DFT results

mBJ gives TaNbAsP (Pc) (biaxially strained by +1.5% in the (010) plane) a calculated band gap of 0.00 eV.